First-principles data

When perovskite CaTiO3 with 1 In for Ti and 1 Nb for Ti in 8 formula units (lowest arrangement found, stress-free, space group P1, pseudocubic axes a ≤ b ≤ c, single domain at 0 K and fixed strain) is calculated with r2SCAN+rVV10 with PBEsol's Born charges and ε∞ (remark: this method missed its lab check; seems to include a switch that may be irreversible; the cell is polar, so this may be a frozen ferroelectric's response; r2SCAN+rVV10 overestimates undoped CaTiO3's permittivity), the large-signal permittivity along a over ±1 MV/cm is 156, the field-induced polarization along a at 1 MV/cm (stiffer sense) is 10.58 μC cm⁻², the Wst (1 MV/cm, E ∥ a, stiffer sense) is 4.43 J/cm³, the induced dipole moment per unit volume along a at 1 MV/cm (softer bias polarity) is 16.86 μC cm⁻² and the Wst (1 MV/cm, E ∥ a, softer sense) is 5.81 J/cm³.
When SrZrO3 (perovskite, 8 f.u.) with Y-for-Zr substitution (×2) and O vacancy (×1) (lowest-energy configuration found, zero stress, space group Pm, pseudocubic axes a ≤ b ≤ c, single-domain response at 0 K and constant strain) is calculated with r2SCAN+rVV10 with PBEsol's Born charges and ε∞ (remark: not checked against measurements; the cell is polar, so this may be a frozen ferroelectric's response), the large-signal permittivity along a over ±1 MV/cm is 38.4, the field-induced polarization along a at 1 MV/cm is 3.31 μC cm⁻² and the volumetric energy density on charging to 1 MV cm⁻¹ along a is 1.65 J/cm³.